First-principles data

Task: estimate the r2SCAN+rVV10 result for P63/mmc Zr(0001) on P-3m1 Tm2O2S(0001).
Answer: shortest nearest-neighbor distance across the interface 2.21 Å and interface dipole 1.88 eV

Q: What does r2SCAN+rVV10 give for orthorhombic Sr2Sn(100) on HfO2(010) [Pbca]?
A: The shortest nearest-neighbor distance across the interface is 2.39 Å.

Task: estimate the r2SCAN+rVV10 result for cubic TiN(100) on trirutile MgSb2O6(001).
Answer: shortest nearest-neighbor distance across the interface 1.71 Å and interface dipole -2.18 eV

Q: What does r2SCAN+rVV10 give for fcc Pd(111) on trigonal CaZn2As2(0001)?
A: The shortest nearest-neighbor distance across the interface is 2.42 Å and the interface dipole is 1.10 eV.

Q: What does r2SCAN+rVV10 give for cubic ErSb(100) on tetragonal SnO2(100)?
A: The shortest nearest-neighbor distance across the interface is 2.15 Å and the interface dipole is -1.73 eV.

Task: estimate the r2SCAN+rVV10 result for Fd-3m LaNi2(110) on R-3m NaInSe2(01-12).
Answer: shortest nearest-neighbor distance across the interface 2.35 Å and interface dipole -2.05 eV

Task: estimate the r2SCAN+rVV10 result for rhombohedral Bi(0001) on chalcopyrite MgGeP2(110).
Answer: shortest nearest-neighbor distance across the interface 2.89 Å and interface dipole -0.445 eV

Q: What does r2SCAN+rVV10 give for hexagonal TaB2(10-11) on cubic Bi4Si3O12(110)?
A: The shortest nearest-neighbor distance across the interface is 1.50 Å and the interface dipole is 0.149 eV.

Task: estimate the r2SCAN+rVV10 result for hexagonal Hf(0001) on PbFCl-type NdSF(001).
Answer: shortest nearest-neighbor distance across the interface 2.62 Å and interface dipole -0.0247 eV

Q: What does r2SCAN+rVV10 give for Cmcm ScSi(111) on I-42m Cu2ZnGeS4(001)?
A: The shortest nearest-neighbor distance across the interface is 2.23 Å and the interface dipole is -0.190 eV.

Task: estimate the r2SCAN+rVV10 result for MAX-phase Ti2AlN(0001) on cubic AlP(111)A.
Answer: shortest nearest-neighbor distance across the interface 2.49 Å and interface dipole 1.16 eV

Q: What does r2SCAN+rVV10 give for Pnma NiGe(001) on F-43m BeSe(100)?
A: The shortest nearest-neighbor distance across the interface is 2.23 Å and the interface dipole is 0.182 eV.

Q: What does r2SCAN+rVV10 give for cubic CoGa(111) on cubic AlAs(111)A, lattice match 2?
A: The shortest nearest-neighbor distance across the interface is 2.21 Å and the interface dipole is 0.596 eV.

Q: What does r2SCAN+rVV10 give for fcc Ag(110) on hexagonal CaIn2P2(10-10)?
A: The shortest nearest-neighbor distance across the interface is 2.59 Å and the interface dipole is 0.667 eV.

Task: estimate the r2SCAN+rVV10 result for R-3m Sb2Te3(0001) on Fd-3m C(111).
Answer: shortest nearest-neighbor distance across the interface 2.47 Å

Task: estimate the r2SCAN+rVV10 result for bcc K(110) on hexagonal WS2(0001).
Answer: shortest nearest-neighbor distance across the interface 3.10 Å and interface dipole -1.98 eV